Within DFT-r2SCAN, tetragonal PuCu2Si2 in I4/mmm, #139 is found to have a ΔHf of -0.53 eV/atom.
hexagonal RbKNaSb in P63mc, #186 was studied in vdW-DF2 (remark: doubtful: it includes the strain energy of another functional's geometry), where its ΔHf equals -0.52 eV/atom.
Within DFT-PBEsol, triclinic In2SnGeTe4 in P-1, #2 (P-1 site ordering) is found to have a ΔHf of -0.22 eV/atom.
Ti2Al2WRu3 in P4mm was studied in DFT-HSE06, where its ΔHf equals -0.66 eV/atom.
Within DFT-r2SCAN, trigonal Sc2TiP3 in P-3m1, #164 is found to have a ΔHf of -1.54 eV/atom.
Within MS-PBEl, monoclinic SnGe2S4Te2 in Cm, #8 (remark: doubtful: it includes the strain energy of another functional's geometry) is found to have a ΔHf of -0.08 eV/atom.
Within r2SCAN+rVV10, monoclinic C8H18N2O4 in C2/m, #12 is found to have a ΔHf of -0.46 eV/atom.
monoclinic MoW3Te8 in Cm, #8 was studied in optB88-vdW (remark: doubtful: it includes the strain energy of another functional's geometry), where its ΔHf equals -0.09 eV/atom.
Within DFT-r2SCAN, tetragonal Fe2RuAl3 in P4/mmm, #123 is found to have a ΔHf of -0.39 eV/atom.
Within DFT-r2SCAN, monoclinic Ag2AlGaO4 in P2/m, #10 is found to have a ΔHf of -1.80 eV/atom.
orthorhombic Tl2AgSb in Amm2, #38 was studied in PET-MAD-S 1.6 (machine-learned potential), where its ΔHf equals 0.04 eV/atom.
Within rVV10, monoclinic C3H9ClSn in P21/m, #11 is found to have a ΔHf of -0.26 eV/atom.